[DFT-r2SCAN] Cu (space group Fm-3m), cleavage through a sheet of P on Cu sites in the (100) plane, 3.92 P per nm² or 1 per 4 primitive cells of the plane, neutral cell, cut between atomic planes 1.79 Å apart: rigid separation energy (at a rigid opening of 0.25 Å) = 0.241 J/m², rigid separation energy (at a rigid opening of 0.45 Å) = 0.605 J/m², rigid separation energy (at a rigid opening of 0.54 Å) = 0.785 J/m², rigid separation energy (at a rigid opening of 0.65 Å) = 1.006 J/m², rigid separation energy (at a rigid opening of 0.9 Å) = 1.471 J/m², rigid separation energy (at a rigid opening of 1.4 Å) = 2.157 J/m²